Simulation summary

SCAN gives rhombohedral Fe2AsBr (space group R3m) (remark: not the ground state) a mean density of states in a window of roughly ±0.2 eV centred on EF of 0.725 states/eV per atom, a mean magnitude of the group velocity on the Fermi surface of 1.834 10⁵ m/s, a near-EF spin polarization of -70.42 % and a highest spin moment of any atom of 3.119 Bohr magnetons.
PBEsol gives tetragonal Ca2VO4 (space group I-42d) (ferromagnetic order) a reflectance at 589 nm of 12.06 %, a refractive index at a wavelength of 589 nm of 2.060, an extinction coefficient at 589 nm of 0.083, a refractive index at a wavelength of 193 nm of 2.031 and an extinction coefficient at 193 nm of 1.059.
B3LYP predicts that trigonal Pb5SnS3Te3 (space group P3m1) (-1.2% strain applied along the [0001] axis) has a theoretical minimum direct band gap of 1.156 eV.
HSE06+D3(BJ) predicts that monoclinic ZrTeS2 (space group Pm) (remark: doubtful) has a theoretical minimum direct band gap of 0.655 eV.
r2SCAN gives orthorhombic Cu3Ag2Zn (space group Cmmm) (in the Au3Ag2Zn lattice) a mean nearest-neighbour distance of 2.774 Å and a mean Cu-site bond distance (CN = 12) of 2.884 Å.
r2SCAN predicts that Ga3Al2As5 (space group I-4m2) (+3% uniaxial strain along [100], other dimensions held) has a theoretical minimum direct band gap of 1.153 eV. When Al0.40Ga0.60As (alloy, F-43m) is measured, the band gap is 1.92 eV (film, 296 K, band-edge photoluminescence peak energy, composition by AES).
PBEsol predicts that tetragonal MnNiSn4 (space group P4/mmm) (remark: not the ground state) has a volume per atom of 20 Å³/atom.
HSE06 predicts that tetragonal RuPt2Ni2Ga5 (space group P4mm) (at 6 GPa) has a mean density of states in a window of roughly ±0.2 eV centred on EF of 0.241 states/eV per atom.